First-principles data

According to r2SCAN+rVV10, aniline adsorbed on bare wurtzite ZnO(10-10) (0.75 intact molecules per nm²) has a shortest bond from adsorbate N to surface Zn of 2.12 Å, a shortest hydrogen bond (N-H···O, from the adsorbate's H to the acceptor) of 1.98 Å, a largest change in C-N bond length on adsorption of 0.034 Å, a largest change in N-H bond length on adsorption of 0.023 Å and a largest change in C-C bond length on adsorption of 0.015 Å.